Crystal & Space group & Case & Theory & Remark & Surface formation energy [J/m^2] \\
\hline
AlSiP3 & Pnma & (001) surface, 9.1 Å film & LDA & doubtful: it includes the strain energy of another functional's geometry & 0.89 \\
Au5Ta & Amm2, No. 38 & (010) surface plane, 8.4 Å film & BEEF-vdW & doubtful: it includes the strain energy of another functional's geometry & 1.06 \\
Ag3Pd2Mg4 & P-3m1, No. 164 & (10-10) surface plane, 3.9 Å film & r²SCAN & - & 1.15 \\
Ti3Sn2N5 & C2/m & (100) surface, 10.0 Å film & GGA-PBEsol & - & -0.40 \\
CoTa5 & Cmmm, No. 65 & (010) surface plane, 13.3 Å film & EAM (force field) & - & 2.11 \\
strontium orthogermanate & Fddd, No. 70 & (010) surface plane, 10.4 Å film & r2SCAN+D3(BJ)-ATM & - & 1.17 \\
HPbOI & Pnma, No. 62 & (010) surface plane, 8.3 Å film & SevenNet-0 (machine-learned potential) & - & 0.15 \\
SnZr2 & P6_3/mmc, No. 194 & (10-10) surface plane, 8.7 Å film & HISS & doubtful: it includes the strain energy of another functional's geometry & 1.87 \\
Ir5Cr & P4/mmm, No. 123 & (110) surface plane, 3.8 Å film & optB88-vdW & doubtful: it includes the strain energy of another functional's geometry & 3.41 \\
Sm2OS2 & P2_1/c, No. 14 & (010) surface plane, 3.5 Å film & PET-OMat-S+D3(BJ) (machine-learned potential) & - & 0.81 \\
Heusler InAu2Th & - & (110) surface plane, 7.5 Å film & PET-OMat-S (machine-learned potential) & - & 0.93 \\
Co6NbTa6 & R-3m, No. 166 & (10-11) surface plane, 12.6 Å film & r²SCAN & - & 3.21 \\
SrLaCu2As2 & P-3m1 & (11-20) surface, 6.2 Å film & PET-MAD-S 1.6 (machine-learned potential) & - & 1.09 \\
BeCN2 & I-42d, No. 122 & (110) surface plane, 13.6 Å film & HSE06 & - & 0.23 \\
In5PAsSb3 & Imm2 & (010) surface, 4.5 Å film & PET-OMAD-S (machine-learned potential) & - & 0.41 \\
WTi3Mo2C6 & C2/m & (100) surface, 9.2 Å film & SevenNet-0 (machine-learned potential) & - & 2.72 \\
nickel selenide & P4_2/mnm, No. 136 & (001) surface plane, 10.7 Å film & GGA-PBEsol & - & 0.87 \\
Al6AsSb5 & C2, No. 5 & (100) surface plane, 19.3 Å film & PET-MAD-S 1.6 (machine-learned potential) & - & 0.65 \\
MgCo4Ge6 & I-42m & (001) surface, 8.6 Å film & HSE06 & doubtful: it includes the strain energy of another functional's geometry & 1.63 \\
HfTeH2 & R3m, No. 160 & (11-20) surface plane, 8.9 Å film & MS0 & - & 0.61 \\
Ga3As2Sb & Cmc2_1, No. 36 & (110) surface plane, 8.1 Å film & r²SCAN & - & 0.54 \\
Mo3W4Ta4 & C2/m, No. 12 & (100) surface plane, 14.3 Å film & r²SCAN & - & 3.38 \\
MoTi4 & I4/m, No. 87 & (110) surface plane, 10.1 Å film & GGA-PBEsol & - & 1.84 \\
beryllium diphosphide & P2_1/c, No. 14 & (100) surface plane, 7.9 Å film & GGA-PBEsol & - & 0.84 \\